Computed values

HSE run on hexagonal ordered ZnS₀.₇₅Se₀.₂₅ (P6₃mc) finished: calculated widest band gap in the vicinity of the Fermi level = 2.749 eV, calculated gap between the highest occupied and lowest unoccupied levels = 2.749 eV
GGA-PBEsol run on tetragonal YNi₂Sb₂ (P4/nmm) finished: ΔEf = -0.6 eV atom⁻¹